the gas-phase dissociative electron attachment e⁻ + AlMe(tBu) → Al(tBu) + CH3⁻
functional: CCSD(T)//ωB97X-D3(BJ)
remark: not checked against measurements
Eth (thermochemical, 0 K): 1.81 eV